First-principles data

[r2SCAN+rVV10] Y-doped, O-deficient tetragonal Hf₀.₅Zr₀.₅O₂ (P42/nmc) with Y on 6.25% of cation sites and compensating vacancies on 1.56% of O sites, lattice-matched to the polar phase's (001) plane under +2% biaxial strain, own minimum-energy orientation, cation disorder from a single Hf₁₅Zr₁₅Y₂O₆₃ SQS (remark: the tetragonal cell is distorted, and is tetragonal only on average): effective coordination number of Y = 6.7, mean bond length of Y = 2.271 Å, effective coordination number of Hf = 6.3, mean bond length of Hf = 2.115 Å, effective coordination number of Zr = 6.4, mean bond length of Zr = 2.129 Å
[r2SCAN+rVV10] yttrium and niobium co-doped HfO₂, monoclinic P21/c polymorph, 12.5% and 12.5% of cation sites respectively, stress-free, Hf₂₄Y₄Nb₄O₆₄ SQS supercell, one configuration: effective coordination number of Y = 6.7, mean bond length of Y = 2.242 Å, effective coordination number of Hf = 6.7, mean bond length of Hf = 2.128 Å, effective coordination number of Nb = 6.4, mean bond length of Nb = 2.041 Å